Calculated properties

Al3CuZr3Si2 (#157) / r²SCAN / unit-cell parameter a: 6.737 Å / c: 3.793 Å
Zn4STe3 (#156), gold atom occupying a zinc lattice site (AuZn) (site 4 of 4), 1 in 16 / OFR2 (remark: doubtful: it includes the strain energy of another functional's geometry) / energy of substitution: 1.40 eV
Al3Ga2In3As8 (#16), neutral arsenic vacancy (VAs) (next to 2 Al, 1 Ga and 1 In), 32-atom cell / HSE06 / computed widest band gap in the vicinity of the Fermi level: 0.487 eV / computed HOMO-LUMO gap: 0.000 eV
Al3Ru6Ta2Ti (#164), neutral ruthenium vacancy (VRu) (next to 4 Al, 1 Ta and 3 Ti), 36-atom cell / r²SCAN / density of states N(E) averaged over approximately EF ± 0.4 eV: 0.386 states/eV per atom
Y3La3P2As4 (#5) / r²SCAN-L (remark: doubtful: it includes the strain energy of another functional's geometry) / formation energy per atom: -1.74 eV per atom
Ga2Co3Mn(010) surface (#65), 11.9 Å film / r²SCAN / net magnetization: 1.02 Bohr magnetons per atom
Al2PdFe2B2(100) surface (#65), 4.3 Å film / PBEsol+DMFT / largest long-lived d-shell local moment in the paramagnetic state: 1.259 Bohr magnetons / largest unscreened (instantaneous) d-shell local moment: 2.058 Bohr magnetons / quasiparticle mass enhancement: 2.675
La2Ir2Pt2P3 (I-4m2), (100) surface, 4.1 Å film / HISS (remark: doubtful: it includes the strain energy of another functional's geometry) / specific surface energy: 1.69 J m⁻²
PbSn2HgTe4 (Pmmm), Au substituting for Sn, 1 in 8 / r²SCAN / unit-cell parameter a: 4.457 Å / cell parameter along the b axis: 6.293 Å / c: 8.936 Å / change in cell volume per atom: -1.628 %
WBaN3 (#1), carbon atom occupying a nitrogen lattice site (CN) (site 6 of 6), 8.33% C / r²SCAN / unit-cell parameter a: 3.753 Å / cell parameter along the b axis: 6.577 Å / c: 6.892 Å / average distance from the dopant site to its nearest neighbor: 1.354 Å / change in cell volume per atom: 0.905 %
Ga2ZnY (#123), neutral gallium-on-zinc antisite defect (GaZn), 32-atom cell, from the pure elements / PBEsol / energy of formation: -0.38 eV
Nb3Ru, (010) film, about 9 Å thick ({110} on the underlying cubic axes), with Ta for the outermost Nb / SG4 / workfunction: 4.56 eV
ScIn2AlGaN5 (Cm) / HSE06 / electron effective mass m*: 0.25 m0
InPt2Sr2(100) surface (#15), 14.9 Å film / r²SCAN / specific surface energy: 0.86 J m⁻²
CsB3H3 (#225), neutral cesium self-interstitial (Cs_i), 28-atom cell / WC (remark: doubtful) / total magnetic moment per cell: 0.333 Bohr magnetons / largest local spin magnetic moment μ_spin: 0.004 Bohr magnetons
1T-calcium iodide, two-dimensional structure, 1 layer / r²SCAN+D3(BJ) / energy of cleavage: 0.17 J m⁻²
TaRuGe (P-6m2), (11-20) surface, 8.5 Å film / HSE06 (remark: doubtful: it includes the strain energy of another functional's geometry) / specific surface energy: 2.56 J m⁻²
AuCu3-type GaPu3(111) surface, 7.7 Å film / r²SCAN (remark: not the ground state) / net magnetization: 4.38 Bohr magnetons per atom
V2ZnO4 (#160), neutral zinc vacancy (Vac_Zn) (4-fold site), 28-atom cell / r²SCAN50 / computed widest band gap in the vicinity of the Fermi level: 4.858 eV / computed HOMO-LUMO gap: 4.858 eV / total magnetic moment per cell: 14 Bohr magnetons / largest local spin magnetic moment μ_spin: 1.673 Bohr magnetons
VTiO4 (#12) / PBEsol / G_VRH: 62.94 GPa / modulus of elasticity (Hill average): 169.5 GPa / largest local spin magnetic moment μ_spin: 0.681 Bohr magnetons / Poisson's ratio (Voigt–Reuss–Hill average): 0.347 / vL (polycrystal): 8.275 km s⁻¹ / shear sound speed (polycrystalline): 4.009 km s⁻¹
CaKRbH4(100) surface (#107), 8.8 Å film / r²SCAN / CBM depth below vacuum: 0.53 eV
Zn3CdSe2Te2(11-20) surface (#160), 4.2 Å film / r²SCAN / VBM depth below vacuum: 5.82 eV
AuBa2N2 (#2), neutral nitrogen vacancy (VN), 30-atom cell / r²SCAN+D3(BJ)-ATM / density of states N(E) averaged over approximately EF ± 0.4 eV: 0.474 states/eV per atom
δ-lithium aluminate / SCAN+rVV10 / computed direct band gap: 7.382 eV